HfZr5Al2N2 (Amm2, No. 38) was studied in GGA-PBEsol, where its bulk modulus equals 146 GPa.

Ti substituting for Ta in Li2TaBiO6 (R3) (1 in 4) was studied in LDA+U, where its total magnetic moment per cell equals 0.998 μB and its maximum spin magnetic moment on a single atom equals 0.162 μB.

Within r²SCAN, a Sb dopant on an As site (Sb_As) (4-fold site) in BaCo6As4 (I4/mmm, No. 139) (1/16 substitution) is found to have a unit-cell edge length a of 3.800 Å, a unit-cell parameter c of 24.01 Å, a mean distance between the dopant and its 4 nearest neighbours of 2.438 Å and a ΔV/V (per-atom volumes) of 1.281 %.

Within r²SCAN, TiCr2Mn (F-43m, No. 216) is found to have a N(E) within ~0.4 eV of E_F of 0.730 states/eV per atom.

Ga3P2As (C2/m) was studied in MS0, where its theoretical largest gap near E_F equals 1.008 eV and its theoretical E_LUMO − E_HOMO equals 1.008 eV.

the (111) Mg6In2N surface (Fm-3m, No. 225) (10.2 Å thick layer) was studied in HSEsol, where its work function Φ equals 3.83 eV.

the (100) rutile-type SiO2 surface (6.3 Å thick layer) was studied in DFT-LDA, where its ionization potential equals 9.04 eV. In experiments on SiO2 (amorphous), the ionisation energy is 9.4 eV.

The (110) surface of Rh3Co7 (Amm2) (5.8 Å film) was studied in r²SCAN, where its magnetization M equals 1.68 μB/atom.

Be2Cd5GaSe8 (I222) (far pair) was studied in HSE, where its theoretical largest gap near E_F equals 1.243 eV and its theoretical E_LUMO − E_HOMO equals 0.608 eV.

Ga8P4AsNSb2 (Cm, No. 8) was studied in PET-OMat-S (machine-learned potential), where its longitudinal sound speed in the polycrystalline material equals 4.701 km s⁻¹, its speed of sound (shear waves, polycrystal) equals 2.590 km s⁻¹ and its Debye temperature derived from elastic moduli equals 306.9 K.

Hf2Te (C2/m) was studied in HSE (remark: doubtful: it includes the strain energy of another functional's geometry), where its enthalpy of formation equals -0.59 eV/atom.

Within HSE, the (10-10) HfRhAs surface (P-62m, No. 189) (11.4 Å thick layer) (remark: doubtful: it includes the strain energy of another functional's geometry) is found to have a surface energy of 2.10 J m-2.

Within HSE, MnCrIr6 (P-6m2) is found to have a N(E) within ~0.4 eV of E_F of 0.674 states/eV per atom, a spin polarization near the Fermi level of 39.05 % and a maximum spin magnetic moment on a single atom of 4.016 μB.

A Sn dopant on a Sb site (Sn_Sb) in La2Cd2PSbO2 (P4mm, No. 99) (1/4 substitution) was studied in r²SCAN (remark: doubtful), where its total magnetic moment per cell equals 0.333 μB and its maximum spin magnetic moment on a single atom equals 0.079 μB.

A Nb dopant on a Ru site (Nb_Ru) in RuAl2 (Fddd, No. 70) (1/8 substitution) was studied in r²SCAN, where its unit-cell edge length a equals 4.755 Å, its lattice parameter b equals 8.066 Å, its unit-cell parameter c equals 8.851 Å, its mean distance between the dopant and its 10 nearest neighbours equals 2.719 Å and its ΔV/V (per-atom volumes) equals 2.909 %.

the (001) TiNiSi-type YPdAl surface (15.3 Å thick layer) was studied in MS1, where its N(E) within ~0.2 eV of E_F equals 0.607 states/eV per atom.

A B dopant on a C site (B_C) (site 1 of 3) in Ti3MoC3N (R3m, No. 160) (1/12 substitution) was studied in r²SCAN, where its substitution energy E_sub equals 0.21 eV.

Within optB88-vdW, a Te dopant on an As site (Te_As) in Al4P2AsSb (Amm2, No. 38) (1/6 substitution) is found to have a theoretical largest gap near E_F of 0.479 eV and a theoretical E_LUMO − E_HOMO of 0.000 eV.

Mn2V2Cr3Ru (Pmmm) was studied in PBEsol+SOC (remark: doubtful), where its N(E) within ~0.4 eV of E_F equals 0.933 states/eV per atom, its maximum spin magnetic moment on a single atom equals 2.267 μB and its max. abs. orbital moment on a single atom equals 0.024 μB.

Within PET-OMAD-S (machine-learned potential), PtZn7 (Fm-3m, No. 225) is found to have a Voigt–Reuss–Hill shear modulus of 23.36 GPa, a modulus of elasticity (Hill average) of 65.49 GPa, an elastic stiffness c11 of 128.9 GPa, an elastic stiffness c12 of 101.8 GPa, an elastic stiffness c44 of 33.62 GPa and a Voigt-Reuss-Hill Poisson ratio ν_VRH of 0.402.

The (11-20) surface of CdS (R3m) (8.2 Å film) was studied in N12-SX, where its ionization potential equals 6.56 eV. When CdS (P63mc) is measured, the ionisation energy is 7.21 eV.

Mg4Pd5Bi (P4/mmm) was studied in MACE-MPA-0 (machine-learned potential), where its frequency of the lowest Γ-point optical mode (negative values denote imaginary frequencies) equals 36.47 cm^-1.

Within r²SCAN, a Pd dopant on a Zr site (Pd_Zr) in cubic ZrV2O7 (Pa-3, No. 205) (1/4 substitution) is found to have a unit-cell edge length a of 8.810 Å, a mean distance between the dopant and its 6 nearest neighbours of 1.950 Å and a ΔV/V (per-atom volumes) of -3.469 %.

the (100) TiCu2 surface (Cmcm, No. 63) (15.7 Å thick layer) was studied in r²SCAN+D3(BJ)-ATM, where its work function Φ equals 4.88 eV.